Simulation summary

Crystal & Symmetry & Method & Result \\
\hline
Ca2EuAsCl3 & P4/mmm & r2SCAN+rVV10 & total solar absorptance of an opaque surface 84 %; visible light transmission (VLT) through a 10 nm film 79 %; spectral extent of optical hyperbolicity 0.00 eV; average interband dielectric loss factor ε″ over the 800–2500 nm band 1.6 \\
SnP4 & P2_1/c, #14 & r²SCAN & total solar absorptance of an opaque surface 54 %; visible light transmission (VLT) through a 10 nm film 27 %; spectral extent of optical hyperbolicity 0.00 eV; average interband dielectric loss factor ε″ over the 800–2500 nm band 17 \\
SnTaV2O8 & Cmmm, #65 & r2SCAN+U & total solar absorptance of an opaque surface 82 %; visible light transmission (VLT) through a 10 nm film 84 %; spectral extent of optical hyperbolicity 0.24 eV; average interband dielectric loss factor ε″ over the 800–2500 nm band 0.81 \\
Ba2PtSn & P2_1/m, #11 & r²SCAN & total solar absorptance of an opaque surface 57 %; visible light transmission (VLT) through a 10 nm film 39 %; spectral extent of optical hyperbolicity 0.00 eV; average interband dielectric loss factor ε″ over the 800–2500 nm band 18 \\
Ag4SO4 & I-42m, #121 & r²SCAN & total solar absorptance of an opaque surface 66 %; visible light transmission (VLT) through a 10 nm film 95 %; spectral extent of optical hyperbolicity 1.76 eV; average interband dielectric loss factor ε″ over the 800–2500 nm band 0.97 \\
ordered Hg0.2Cd0.8Po & R3m, #160 & r2SCAN+rVV10 & total solar absorptance of an opaque surface 66 %; visible light transmission (VLT) through a 10 nm film 37 %; spectral extent of optical hyperbolicity 0.00 eV; average interband dielectric loss factor ε″ over the 800–2500 nm band 4.0 \\
Bi2Sn3Te6 & R3m, #160 & r2SCAN+rVV10 & total solar absorptance of an opaque surface 39 %; visible light transmission (VLT) through a 10 nm film 12 %; spectral extent of optical hyperbolicity 0.00 eV; average interband dielectric loss factor ε″ over the 800–2500 nm band 33 \\
MgGeP & R-3m, #166 & r²SCAN & total solar absorptance of an opaque surface 68 %; visible light transmission (VLT) through a 10 nm film 61 %; spectral extent of optical hyperbolicity 0.00 eV; average interband dielectric loss factor ε″ over the 800–2500 nm band 6.8 \\
Ba2SiN2 & Cmce & r²SCAN & total solar absorptance of an opaque surface 73 %; visible light transmission (VLT) through a 10 nm film 65 %; spectral extent of optical hyperbolicity 0.52 eV; average interband dielectric loss factor ε″ over the 800–2500 nm band 4.8 \\
SrSn2 & P-3m1, #164 & r²SCAN & total solar absorptance of an opaque surface 53 %; visible light transmission (VLT) through a 10 nm film 18 %; spectral extent of optical hyperbolicity 0.00 eV; average interband dielectric loss factor ε″ over the 800–2500 nm band 10 \\
Y4Ge3 & I-43d, #220 & r²SCAN & total solar absorptance of an opaque surface 51 %; visible light transmission (VLT) through a 10 nm film 30 %; average interband dielectric loss factor ε″ over the 800–2500 nm band 24 \\
La5Sn3N & P6_3/mcm, #193 & r²SCAN & total solar absorptance of an opaque surface 54 %; visible light transmission (VLT) through a 10 nm film 27 %; spectral extent of optical hyperbolicity 0.00 eV; average interband dielectric loss factor ε″ over the 800–2500 nm band 22 \\